Calculated properties

Within TPSS, rock-salt HfC (+1% uniaxial deformation along [001]) is found to have a density of states within about 0.2 eV of the Fermi level of 0.142 states/eV per atom, an energy relative to the unstrained cell of 1.803 meV/atom and a uniaxial stress, positive in tension of 4.771 GPa.

NbZrO4 (P-4m2, tetragonal) was studied in LAK, where its density of states within about 0.2 eV of the Fermi level equals 0.661 states/eV per atom.

Pd6GeSi2 (P-6) (+3% biaxial strain in the (0001) plane) was studied in DFT-PBE (remark: doubtful: the k-mesh, or the interpolation on it, may be too coarse), where its density of states within about 0.2 eV of the Fermi level equals 0.228 states/eV per atom.

Within DFT (LDA), NbMo2CN2 (P3m1) (+4.5% shear strain between [0001] and [11-20]) is found to have a density of states within about 0.2 eV of the Fermi level of 0.318 states/eV per atom.

Within DFT-PBEsol, Ni3Ru5 (Pmm2, orthorhombic) (ε_biax = -3.6% in the (001) plane, all other strains zero) is found to have a density of states within about 0.2 eV of the Fermi level of 1.076 states/eV per atom, an energy relative to the unstrained cell of 79.05 meV/atom and a mean in-plane stress, positive in tension of -30.98 GPa.

CuSr2O3 (Immm, orthorhombic) (cell parameters taken from Sr2PdO3) was studied in DFT-PBE, where its density of states within about 0.2 eV of the Fermi level equals 0.128 states/eV per atom.

Mn (Im-3m, cubic) (at 6 gigapascals) was studied in DFT-r2SCAN, where its density of states within about 0.2 eV of the Fermi level equals 1.774 states/eV per atom and its spin polarisation near the Fermi level equals 78.38 %.

MnCo2Fe3 (P-3m1, trigonal) was studied in WC, where its density of states within about 0.2 eV of the Fermi level equals 1.001 states/eV per atom, its spin polarisation near the Fermi level equals 25.71 % and its largest spin moment on one atom equals 2.599 μB.

Within DFT-PBEsol, SbNbTe4 (Cmmm, orthorhombic) is found to have a density of states within about 0.2 eV of the Fermi level of 0.467 states/eV per atom.

Within DFT-PBEsol, NbHfN2 (P-6m2, hexagonal) (-1% uniaxial deformation along [11-20]) is found to have a density of states within about 0.2 eV of the Fermi level of 0.327 states/eV per atom, a mean Fermi velocity of 4.750 10⁵ m/s, an energy relative to the unstrained cell of 1.528 meV/atom and a uniaxial stress, positive in tension of -4.779 GPa.

LaNiSi (I41md) was studied in DFT-PBEsol, where its density of states within about 0.2 eV of the Fermi level equals 0.744 states/eV per atom.

Within DFT-PBEsol, Ta3WC4 (C2/m) (+3% biaxial strain in the (001) plane, other dimensions held) is found to have a density of states within about 0.2 eV of the Fermi level of 0.385 states/eV per atom.

Within rev-vdW-DF2, NbW2TiSi4 (Pmm2, orthorhombic) (+2% uniaxial deformation along [010], cell otherwise fixed) is found to have a density of states within about 0.2 eV of the Fermi level of 0.495 states/eV per atom, an energy relative to the unstrained cell of 5.370 meV/atom and a uniaxial stress, positive in tension of 5.895 GPa.

Ni2InSb (Pmn21) (-4.5% uniaxial strain along [001], other dimensions held) was studied in DFT (LDA), where its density of states within about 0.2 eV of the Fermi level equals 0.408 states/eV per atom, its energy relative to the unstrained cell equals 14.44 meV/atom and its uniaxial stress, positive in tension equals -6.656 GPa.

Within DFT-r2SCAN, CsB2C6 (Amm2) (+1.6% uniaxial strain along [010]) (remark: doubtful: the k-mesh, or the interpolation on it, may be too coarse) is found to have a density of states within about 0.2 eV of the Fermi level of 0.221 states/eV per atom.

TaWS4 (P-6m2) (+1.5% biaxial strain in the (0001) plane) was studied in r2SCAN+D3(BJ), where its density of states within about 0.2 eV of the Fermi level equals 0.400 states/eV per atom, its energy relative to the unstrained cell equals 7.464 meV/atom and its mean in-plane stress, positive in tension equals 4.184 GPa.

Within DFT-PBE, ZnAgNiTa (P4mm, tetragonal) (at 8 gigapascals) is found to have a density of states within about 0.2 eV of the Fermi level of 0.720 states/eV per atom.

ordered Hf0.2Ti0.8N (I4/m, tetragonal) (ε_biax = -4.5% in the (100) plane, all other strains zero) was studied in DFT-r2SCAN, where its density of states within about 0.2 eV of the Fermi level equals 0.385 states/eV per atom, its energy relative to the unstrained cell equals 105.4 meV/atom and its mean in-plane stress, positive in tension equals -42.07 GPa.

Ti3NbSi4 (Pmmm, orthorhombic) (+1.5% (100) biaxial strain) was studied in DFT-PBE, where its density of states within about 0.2 eV of the Fermi level equals 0.625 states/eV per atom, its energy relative to the unstrained cell equals 4.073 meV/atom and its mean in-plane stress, positive in tension equals 2.986 GPa.

Within DFT-r2SCAN, Pt6GeSi2 (P-6, hexagonal) (-1% uniaxial deformation along [0001]) is found to have a density of states within about 0.2 eV of the Fermi level of 0.192 states/eV per atom, an energy relative to the unstrained cell of 0.439 meV/atom and a uniaxial stress, positive in tension of -1.015 GPa.

Fe3CoPd2 (P3m1) was studied in MS2, where its density of states within about 0.2 eV of the Fermi level equals 0.888 states/eV per atom, its spin polarisation near the Fermi level equals -61.95 % and its largest spin moment on one atom equals 2.898 μB.

PtTaS4 (P2/m, monoclinic) was studied in rev-vdW-DF2, where its density of states within about 0.2 eV of the Fermi level equals 0.569 states/eV per atom.

ZnPbSSe (P4/mmm, tetragonal) (at 4 gigapascals) was studied in DFT-r2SCAN, where its density of states within about 0.2 eV of the Fermi level equals 0.182 states/eV per atom and its mean Fermi velocity equals 7.730 10⁵ m/s.

Na2Mn2AsBi (P4mm, tetragonal) was studied in DFT-PBE, where its density of states within about 0.2 eV of the Fermi level equals 0.618 states/eV per atom, its spin polarisation near the Fermi level equals -22.99 % and its largest spin moment on one atom equals 3.694 μB.